First-principles data

Crystal  System  Functional  Remark  Bonded O–V distance [Å]  H-to-acceptor distance in the hydrogen bond received from oxygen [Å]  z − z(top heavy atom of the adsorbate-free surface) [Å]
hydroxylated α-Al2O3 (0001) facet with bridge-bonded OH at a surface concentration of 15.3/nm²  O atom (in Cl2OV; bonded to V; accepting an H bond from O) of the adsorbed product of the step O-H* + VOCl3 → O-VOCl2* + HCl, at a coverage of 0.73/nm²  r2SCAN+rVV10  the product may have lower forms  1.58  2.04  2.2